## Dy-doped antipolar orthorhombic Pbca Hf₀.₅Zr₀.₅O₂ with 18.8% Dy on the cation sites and 4.69% charge-compensating O vacancies on the O sites, σ = 0, single SQS configuration, Hf₁₃Zr₁₃Dy₆O₆₁
GGA-PBEsol results
remark: not checked against measurements; the antipolar phase is strongly distorted; a more distorted form of the stress-free antipolar phase is lower
shortest cell edge in the pseudocubic setting: 5.094 Å
length of the middle pseudocubic axis: 5.140 Å
longest edge of the pseudocubic cell: 5.216 Å

## amorphous InGaZnO₄ quenched at 270 K/ps, O atom (bonded to 3 In and 1 Zn; 2.43 Å from the defect) at an O vacancy holding two H (charge 0; as two H on metals; the missing O was bonded to 1 In, 1 Ga and 2 Zn; nearest metals Ga at 1.9 Å, Zn at 2.1 Å, Zn at 3.1 Å, In at 3.3 Å and In at 3.4 Å)
r²SCAN results
remark: such values missed their lab check; a learned potential made the glass; includes a lasting rearrangement of the glass
¹⁷O C_Q: -2.47 MHz
asymmetry parameter of the nuclear quadrupole interaction: 0.89